At the r²SCAN level, a Zn atom (neighbours O at 2.05, 2.10, 2.10 and 2.23 Å; H at 1.70 Å; nearest metal Zn at 2.80 Å; 1.7 Å from the defect) at an O vacancy holding one H (charge -1; as H on metal; the missing O was bonded to 2 In and 1 Zn; nearest metals In at 1.4 Å, In at 2.0 Å, Zn at 3.1 Å, Zn at 3.2 Å and In at 3.7 Å) in a-InZnO (In:Zn = 2:1) (remark: not checked against measurements; a learned potential made the glass; metals trap two of the electrons, and in HSE06 such forms are almost never as stable as charge +1; includes a lasting rearrangement of the glass; without the cell's charged background, about 0.2 eV higher per unit of positive charge; with the core hole its sign may differ) shows an initial-state Zn 1s binding-energy shift (relative to its element's mean in the defect-free film) of 0.45 eV and an initial-state Zn 1s binding-energy shift (relative to the same atom without the defect) of 0.40 eV.

According to r²SCAN, a Zn atom (bonded to 4 O; 3.78 Å from the defect) at interstitial H (charge -1; as H on metal; nearest metals Zn at 1.6 Å, Zn at 1.8 Å, Ga at 3.1 Å, Ga at 3.2 Å and Zn at 3.3 Å) in amorphous Ga-Zn oxide (Ga:Zn = 1:1) (remark: not checked against measurements; a learned potential made the glass; usually not the lowest form at this charge; without the cell's charged background, about 0.2 eV higher per unit of positive charge; with the core hole its sign may differ) has an initial-state Zn 1s binding-energy shift (relative to its element's mean in the defect-free film) of -0.70 eV and an initial-state Zn 1s binding-energy shift (relative to the same atom without the defect) of 0.05 eV.

According to r²SCAN, a Zn atom (bonded to 4 O; 3.02 Å from the defect) at an O vacancy holding two H (charge 0; as two H on metals; the missing O was bonded to 2 In and 1 Ga; nearest metals Ga at 1.8 Å, In at 2.1 Å, In at 2.5 Å, Ga at 3.0 Å and Zn at 3.0 Å) in amorphous In-Ga-Zn oxide (In:Ga:Zn = 2:3:1) (remark: not checked against measurements; a learned potential made the glass; with the core hole its sign may differ) has an initial-state Zn 1s binding-energy shift (relative to its element's mean in the defect-free film) of 0.24 eV and an initial-state Zn 1s binding-energy shift (relative to the same atom without the defect) of 0.10 eV.

At the r²SCAN level, a Zn atom (bonded to 4 O and 1 H; to 5 O without the defect; 2.03 Å from the defect) at an O vacancy holding one H (charge +1; as H on metal; the missing O was bonded to 2 Ga and 1 Zn; nearest metals Ga at 1.7 Å, Zn at 2.0 Å, Ga at 2.5 Å, Ga at 2.8 Å and Ga at 3.2 Å) in a-GaZnO (Ga:Zn = 5:1) (remark: not checked against measurements; a learned potential made the glass; without the cell's charged background, about 0.2 eV higher per unit of positive charge; with the core hole its sign may differ) shows an initial-state Zn 1s binding-energy shift (relative to its element's mean in the defect-free film) of 0.60 eV and an initial-state Zn 1s binding-energy shift (relative to the same atom without the defect) of 0.67 eV.